compound, symmetry, system, experiment, functional, remark, computed E_gap [eV]
Ta3In2Se6, R32, "(10-11) surface, 5.0 Å film", -, DFT-LDA, -, 0.0
FeIr5, Cm, "(010)-oriented surface, t_film = 6.8 Å", -, HSE06 hybrid DFT, -, 0.0
ReSeTe, F-43m, "(001)-oriented surface, t_film = 10.2 Å", -, HSE03+SOC, -, 0.0
CoSeBr, Pmmn, -, -, rVV10, -, 0.0
V6Mo, R-3, -, -, HSE06 hybrid DFT, -, 0.0
ordered Ge2.5Si1.5C, Imm2, "(010)-oriented surface, t_film = 7.3 Å", -, HISS, -, 0.0
NiBiO4, I4_1md, "(110)-oriented surface, t_film = 9.5 Å", -, r2SCAN meta-GGA, -, 0.3
Na3SbCo2O6, C2/m, "(010)-oriented surface, t_film = 4.5 Å", -, r2SCAN+rVV10, "doubtful: the run may have ended in a false, metastable or unconverged electronic or spin state", 0.7
Ag8Al, I4/mmm, "(100)-oriented surface, t_film = 12.8 Å", -, HISS, -, 0.0
HfVSe3Te, Cm, "two-dimensional (2D) nanosheet, 2 layers thick", -, HISS, -, 0.0
BaAg2BiAs, P4/nmm, "(100)-oriented surface, t_film = 9.4 Å", -, HSEsol, -, 0.0
NiCu3, P4/mmm, "(110)-oriented surface, t_film = 5.3 Å", "bulk Cu0.75Ni0.25 (alloy, Fm-3m): band gap = 0 eV (metallic, no gap)", r2SCAN+rVV10, -, 0.0
HfSn2Se6, R-3, "two-dimensional (2D) nanosheet, 2 layers thick", -, HISS, -, 1.4
CuC4N2H4Cl2, C2/m, "two-dimensional (2D) nanosheet, number of layers: 1", -, HISS, -, 3.6
FeAl6Ge2, P-62m, "(10-10)-oriented surface, t_film = 17.5 Å", -, HSE12, -, 0.0
LiBeN, P2_1/c, "(001)-oriented surface, t_film = 11.8 Å", -, r2SCAN meta-GGA, -, 2.0